compound & space group & system & functional & remark & result \\
\hline
Fe$_{2}$Pd$_{7}$ & Fmmm & without spin polarization & DFT-r2SCAN & - & density of states within about 0.4 eV of the Fermi energy 1.795 states/eV per atom \\
AuGaS$_{2}$ & I$\bar{4}$2d & - & PET-OMat-S (machine-learned potential) & - & V/N 21.8 Å^3/atom \\
In$_{3}$Al$_{3}$P$_{2}$As$_{4}$ & P3m1 & -1.5% equibiaxial strain in (0001) & SevenNet-l3i5 (machine-learned potential) & - & V/N 24.9 Å^3/atom \\
MnB$_{4}$ & Pnnm & uniaxially strained by +1.5% along [001] & PBEsol+DMFT & - & maximum dynamically screened moment of a d shell in the paramagnetic state 0.464 μ_B; largest instantaneous d-shell moment m$_{inst}$ 1.796 μ_B; quasiparticle mass enhancement 1.981 \\
EuAgSF & P4/nmm & - & MGGAC & - & magnetization M 1.75 Bohr magnetons per atom \\
Na2CO3 & P63/mmc & -1.5% biaxial strain in the (0001) plane & DFT-r2SCAN & - & strain energy per atom 2.426 meV atom⁻¹; average of the two in-plane principal stresses (tension taken as positive) -2.189 GPa \\
V$_{7}$Rh & I4/mmm & -2% equibiaxial strain in (001) & DFT-r2SCAN & - & cell length a 4.125 Å; lattice constant c 12.15 Å; density 7.379 g cm⁻³; ⟨d$_{NN}$⟩ 2.531 Å; min. V–1NN distance 2.517 Å; longest V bond length in the first coordination shell 3.096 Å \\
Nb$_{2}$MoNi & Fm$\bar{3}$m & keeping the Nb$_{2}$MoRu lattice & DFT-HSE06 & doubtful: the cells may be in different spin or electronic states, so their differences needn't come from the stated change & K$_{0}$ 189 GPa \\